Simulation summary

MnFeCl$_{4}$ (No. 166) was studied in r²SCAN+U+rVV10, where its E$_{f}$ equals -1.42 eV atom⁻¹.